Compound, Case, Method, Remark, ε(+1/0) − E_v [eV]
zinc-blende indium phosphide, Si at the In position neighboring N at the P position, r2SCAN, at or just beyond a band edge in HSE06, 1.10